Calculated properties

Calculations on the reaction O-H* + InCp → O-In* + CpH (InCp = (cyclopentadienyl)indium) at a full inhibitor layer of aniline (bound by aniline + OH* → C6H6N* + H2O; 4.5 per nm²), less one molecule per cell, on amorphous Al$_2$O$_3$ with 7.2 OH per 100 Å² of surface (1.11 nm² cell) with ωB97M-V//r²SCAN+rVV10 (remark: not checked against measurements; one patch of a glass that a learned potential made; the slab has a lower form) yield a transition-state level, with the zero of energy at the separated reactants of 0.47 eV, a barrier height measured from the adsorbed state of 0.96 eV, a change in transition-state energy due to the inhibitor (inhibited − uninhibited, most favorable site on each) of 0.42 eV, an energy change of reaction from isolated reactants to adsorbed products of -0.91 eV and a reaction energy between isolated reactants and isolated products of -0.46 eV.
Calculations on the reaction MoF6 → MoF5* + F* on hydroxylated monoclinic HfO2(-111), with 2.3 terminal OH and 2.3 bridging OH per nm² (1.31 nm² cell) with HSE06-D3(BJ)//r²SCAN+rVV10 (remark: r2SCAN+rVV10 missed its lab check on barriers; a higher saddle may lie on the way; an unconfirmed saddle; other bonds change too) yield a transition-state level, with the zero of energy at the separated reactants of -1.55 eV.
With r²SCAN+rVV10, we obtain for the reaction O-H* + Ru(tmm)(CO)3 → O-Ru(CO)3(tmm·H)* (Ru(tmm)(CO)3 = tricarbonyl(trimethylenemethane)ruthenium) at a full inhibitor layer of butanethiol (bound by BuSH + OH* → C4H9S* + H2O; 5.7 per nm²), less one molecule per cell, on wurtzite CoO(0001) with 5.7 bridging OH per nm² (a model of native cobalt oxide) (1.40 nm² cell) (remark: not checked against measurements; a higher saddle may lie on the way; from a constrained structure, not a true saddle) a transition-state level, with the zero of energy at the separated reactants of 2.47 eV, a barrier height measured from the adsorbed state of 2.98 eV and a change in transition-state energy due to the inhibitor (inhibited − uninhibited, most favorable site on each) of 2.27 eV.
With r²SCAN+rVV10, we obtain for the reaction NiCp2 → C10H9Ni* + H* (by C-H scission; NiCp2 = bis(cyclopentadienyl)nickel) at a full inhibitor layer of aniline (bound by aniline → C6H6N* + ½ H2; 5.4 per nm²), less one molecule per cell, on bare Cu(111) (1.48 nm² cell) (remark: not checked against measurements) a transition-state level, with the zero of energy at the separated reactants of 2.21 eV, a barrier height measured from the adsorbed state of 2.76 eV, a change in transition-state energy due to the inhibitor (inhibited − uninhibited, most favorable site on each) of 2.19 eV and an energy change of reaction from isolated reactants to adsorbed products of 1.66 eV.
Calculations on the reaction MoCl5 → MoCl4* + Cl* at a full inhibitor layer of butylphosphonic acid (bound by BuPO3H2 + OH* → PC4H10O3* + H2O; 1.4 per nm²) on amorphous WO3 with 4.1 OH per nm² (a model of tungsten's native oxide) (1.46 nm² cell) with rev-vdW-DF2//r²SCAN+rVV10 (remark: not checked against measurements; from a constrained structure, not a true saddle; one patch of a glass that a learned potential made; the top may be a constrained point on the way into the layer) yield a transition-state level, with the zero of energy at the separated reactants of -0.14 eV and a change in transition-state energy due to the inhibitor (inhibited − uninhibited, most favorable site on each) of 0.41 eV.
With rev-vdW-DF2//r²SCAN+rVV10, we obtain for the reaction AlHMe2 → C2H6Al* + H* (by C-H scission, on the surface's metal atoms; AlHMe2 = hydridodimethylaluminium) at a full inhibitor layer of aniline (bound by aniline → C6H6N* + ½ H2; 4.5 per nm²) on bare (100) face of TiN (1.78 nm² cell) (remark: not checked against measurements; an unconfirmed saddle) a transition-state level, with the zero of energy at the separated reactants of 2.05 eV, a barrier height measured from the adsorbed state of 2.50 eV and a change in transition-state energy due to the inhibitor (inhibited − uninhibited, most favorable site on each) of 2.43 eV.
With optB88-vdW//r²SCAN+rVV10, we obtain for the reaction Hf(NMe2)4 → C8H23HfN4* + H* (by C-H scission; Hf(NMe2)4 = tetrakis(dimethylamido)hafnium) at a full inhibitor layer of benzoic acid (bound by PhCOOH → C7H5O2* + ½ H2; 2.0 per nm²), less one molecule per cell, on clean W(110) surface (1.48 nm² cell) (remark: not checked against measurements) a transition-state level, with the zero of energy at the separated reactants of -1.34 eV, a barrier height measured from the adsorbed state of 0.34 eV, a change in transition-state energy due to the inhibitor (inhibited − uninhibited, most favorable site on each) of 1.58 eV and an energy change of reaction from isolated reactants to adsorbed products of -1.83 eV.
Calculations on the reaction [C2H3O2]* + MoO2Cl2 → Cl* + [C2H3O2]MoO2Cl* at a full inhibitor layer of acetic acid (bound by AcOH + OH* → C2H3O2* + H2O; 4.1 per nm²), less one molecule per cell, on amorphous MoO$_3$ with 4.1 × 10¹⁴ OH/cm² (model of Mo native oxide) (1.46 nm² cell) with optB88-vdW//r²SCAN+rVV10 (remark: not checked against measurements; a structure isn't fully relaxed; from a constrained structure, not a true saddle; one patch of a glass that a learned potential made; the reference layer relaxed to a lower form) yield a transition-state level, with the zero of energy at the separated reactants of -0.15 eV and a barrier height measured from the adsorbed state of 0.53 eV.
With optB88-vdW//r²SCAN+rVV10, we obtain for the reaction O-H* + Mn(EtCp)2 → O-Mn(EtCp)* + EtCpH (Mn(EtCp)2 = bis(ethylcyclopentadienyl)manganese) on methylated amorphous SiO$_2$ with 2.8 Si-CH$_3$/nm² and 1.4 OH/nm² (model of SiOCH) (1.45 nm² cell) (remark: r2SCAN+rVV10 missed its lab check on barriers; one patch of a glass that a learned potential made; the gas's spin state is unsure; the slab may have a lower form) a transition-state level, with the zero of energy at the separated reactants of -0.91 eV.
With rev-vdW-DF2//r²SCAN+rVV10, we obtain for the reaction Ru(tmm)(CO)3 → C7H5O3Ru* + H* (by C-H scission, on the surface's metal atoms; Ru(tmm)(CO)3 = tricarbonyl(trimethylenemethane)ruthenium) on (2×1)-O/Mo(110) with 1/2 ML of O at 3-fold sites (1.12 nm² cell) (remark: r2SCAN+rVV10 missed its lab check on barriers; the saddle may be that of another motion) a transition-state level, with the zero of energy at the separated reactants of 0.23 eV.
With optB88-vdW//r²SCAN+rVV10, we obtain for the reaction Cu(hfac)2 → Cu(hfac)* + hfac* (Cu(hfac)2 = bis(hexafluoroacetylacetonato)copper) at a full inhibitor layer of (dimethylamino)trimethylsilane (bound by SiMe3(NMe2) → SiC5H14N* + ½ H2; 1.9 per nm²), less one molecule per cell, on clean Ru(0001) surface (1.57 nm² cell) (remark: not checked against measurements; from a constrained structure, not a true saddle) a transition-state level, with the zero of energy at the separated reactants of -4.11 eV and a change in transition-state energy due to the inhibitor (inhibited − uninhibited, most favorable site on each) of -0.28 eV.
With HSE06-D3(BJ)//r²SCAN+rVV10, we obtain for the reaction Hf(NMe2)4 → Hf(NMe2)3* + NMe2* (Hf(NMe2)4 = tetrakis(dimethylamido)hafnium) at a full inhibitor layer of (dimethylamino)trimethylsilane (bound by SiMe3(NMe2) + H* → SiC3H9* + C2H7N; 2.8 per nm²) on hydroxylated w-ZnO(0001) with 5.6 bridging OH nm⁻² (1.44 nm² cell) (remark: not checked against measurements; an unconfirmed saddle; the polar slab has an unscreened field) a transition-state level, with the zero of energy at the separated reactants of 1.84 eV, a barrier height measured from the adsorbed state of 2.46 eV and a change in transition-state energy due to the inhibitor (inhibited − uninhibited, most favorable site on each) of 4.91 eV.
Calculations on the reaction Ru(EtCp)2 → C14H17Ru* + H* (by C-H scission; Ru(EtCp)2 = bis(ethylcyclopentadienyl)ruthenium) at a full inhibitor layer of acetic acid (bound by AcOH + OH* → C2H3O2* + H2O; 3.8 per nm²) on disordered RuO$_2$/Ru(0001) with 3.8 OH nm⁻², a stand-in for ruthenium's native oxide (1.57 nm² cell) with rev-vdW-DF2//r²SCAN+rVV10 (remark: not checked against measurements; an unconfirmed saddle; its electronic state is in doubt; one patch of a glass that a learned potential made) yield a transition-state level, with the zero of energy at the separated reactants of 0.99 eV, a barrier height measured from the adsorbed state of 1.92 eV and a change in transition-state energy due to the inhibitor (inhibited − uninhibited, most favorable site on each) of 1.18 eV.
Calculations on the reaction Hf(NMe2)4 → Hf(NMe2)3* + NMe2* (Hf(NMe2)4 = tetrakis(dimethylamido)hafnium) on uncovered cubic TaN(100) in a distorted form (1.54 nm² cell) with rev-vdW-DF2//r²SCAN+rVV10 (remark: r2SCAN+rVV10 missed its lab check on barriers; a structure isn't fully relaxed; its electronic state is in doubt; the ideal slab's distortion is peculiar to this cell) yield a transition-state level, with the zero of energy at the separated reactants of -2.49 eV.
Calculations on the reaction Ru(EtCp)(dmpd) → Ru(EtCp)* + dmpd* (Ru(EtCp)(dmpd) = (2,4-dimethylpentadienyl)(ethylcyclopentadienyl)ruthenium) on clean Pt(111) surface (1.07 nm² cell) with rev-vdW-DF2//r²SCAN+rVV10 (remark: r2SCAN+rVV10 missed its lab check on barriers; a higher saddle may lie on the way; crowded by its periodic images; its electronic state is in doubt; the saddle may be that of another motion) yield a transition-state level, with the zero of energy at the separated reactants of -1.22 eV.
With HSE06-D3(BJ)//r²SCAN+rVV10, we obtain for the reaction O-H* + MoCl5 → O-MoCl4* + HCl at a full inhibitor layer of ethanol (bound by EtOH + OH* → C2H5O* + H2O; 4.5 per nm²), less one molecule per cell, on hydroxylated monoclinic ZrO2(-111), with 4.5 bridging OH per nm² (1.33 nm² cell) (remark: not checked against measurements) a transition-state level, with the zero of energy at the separated reactants of -2.05 eV, a barrier height measured from the adsorbed state of 0.02 eV, a change in transition-state energy due to the inhibitor (inhibited − uninhibited, most favorable site on each) of 0.40 eV, an energy change of reaction from isolated reactants to adsorbed products of -2.82 eV and a reaction energy between isolated reactants and isolated products of -2.39 eV.
Calculations on the reaction Co(C5H5)* + H2 → CoH* + CpH on Cu2O(100) with 5.6 bridging OH per nm² (a model of copper's native oxide), carrying the product of O-H* + CoCp2 → O-Co(C5H5)* + CpH (1.43 nm² cell) with r²SCAN+rVV10 (remark: not checked against measurements; a spin crossing wasn't calculated; the precursor's own reaction is doubtful) yield a transition-state level, with the zero of energy at the separated reactants of 0.60 eV.
Calculations on the reaction Si-H* + MoCl5 → Si-MoCl4* + HCl on (0001) surface of β-Si$_3$N$_4$ bearing 6.0 Si-H bonds and 6.0 NH groups per square nanometer (1.50 nm² cell) with rev-vdW-DF2//r²SCAN+rVV10 (remark: r2SCAN+rVV10 missed its lab check on barriers; an approximate top, which may be no true saddle) yield a transition-state level, with the zero of energy at the separated reactants of 0.61 eV.
Calculations on the reaction Si-H* + MoCl5 → Si-MoCl4* + HCl on Si(100)-(2×1), with one OH and one H on each dimer, and every OH on the same side of the row (1.18 nm² cell) with optB88-vdW//r²SCAN+rVV10 (remark: r2SCAN+rVV10 missed its lab check on barriers; a lower path may exist) yield a transition-state level, with the zero of energy at the separated reactants of -0.20 eV.